Calculated properties

DFT (r2SCAN) predicts that the (103) surface of Ta2Mo in I4/mmm has a work function of 4.77 eV.
DFT (PBEsol) gives the (0001) TaCo₃Ga₂ surface in No. 164 a work function of 4.45 eV.
DFT (r2SCAN) gives the (221) surface of TiVTc2 in Fm-3m a work function of 4.01 eV.
DFT (r2SCAN) predicts that the (0001) Sc₃Al surface in No. 194 has a work function of 3.77 eV.
DFT (r2SCAN) predicts that the (112̄2) CuSb surface in No. 194 has a work function of 4.56 eV.
r2SCAN+rVV10 predicts that the (011̄2) Au₃In₂ surface in No. 164 has a work function of 4.65 eV.
DFT (r2SCAN) predicts that the (012) CaIrIn₄ surface in No. 51 has a work function of 4.02 eV.
DFT (r2SCAN) predicts that the (100) Sc₂Ti₃Ge₄ surface in No. 14 has a work function of 4.80 eV.
DFT (r2SCAN) gives the (110) Ca₃Sn₅ surface in No. 63 a work function of 3.55 eV.
r2SCAN+rVV10 gives the (302) Hf₂ZrN₄ surface in No. 62 a work function of 4.22 eV.
DFT (r2SCAN) gives the (010) surface of Na2Pt3Al9 in Cmcm a work function of 3.50 eV.
DFT (r2SCAN) gives the (221) surface of VFe in Pm-3m a work function of 3.97 eV.